| compound | space group | system | method | remark | total-energy difference E − E(ordered Im-3m) [meV per atom] |
|---|---|---|---|---|---|
| Cu4PtPd3 | No. 123 | P4/mmm-ordered, unlike-pair fraction 50% | vdW-DF-cx | doubtful: it includes the strain energy of another functional's geometry | 3.206 |
| Mo3MnV4 | No. 123 | P4/mmm-ordered, unlike-pair fraction 33% | r2SCAN-L | doubtful: it includes the strain energy of another functional's geometry | -3.839 |